Simulation summary

We ran r²SCAN+D4 on Br4 Nb1 [Fdd2, no. 43] and found that its total magnetic moment per atom is 0.00 Bohr magnetons per atom.